At the r2SCAN+rVV10 level, hexagonal Rb₂Te₂ [#189] shows a nearest-neighbour Te–Te distance of 2.79 Å and a shortest Rb–Te distance of 3.66 Å. According to r²SCAN, tetragonal Ni₅Zn₂Sn [#139] has a Fermi-level DOS including spin-orbit effects of 0.47 per eV per atom.